Simulation summary

HSE06 gives monoclinic Zn₂Si₂PSb₂As (C2) (+3% biaxial strain in the (001) plane) a calculated band gap of 0.9 eV.
optB88-vdW gives MgMoN2 (P63/mmc) (+1.5% biaxial strain in the (0001) plane) an electron band mass of 0.58 m_e.
r²SCAN predicts that monoclinic MgCd₂Te₃ (Cm) (Cm order) has a volume per atom of 35 Å3/atom.
PBEsol gives orthorhombic Mg₃Be₂Se₂Te₃ (Imm2) (remark: doubtful) a reciprocal of the direction-averaged inverse hole effective mass of 0.681 m_e.
WC gives ScInPbCl6 (P312) (on the lattice of ScInPbBr6) an electron band mass of 2.66 m_e.
WC predicts that tetragonal Li₂SrNb₂O₇ (I4/mmm) has a ΔH_f of -2.8 eV per atom.
WC gives Ba3MoN3 (Cmcm) (remark: doubtful: it includes the strain energy of another functional's geometry) a ΔH_f of -1.0 eV per atom.
PET-OMat-S (machine-learned potential) predicts that tetragonal TiRu₄Al₃ (P4/mmm) has a volume per atom of 14 Å3/atom.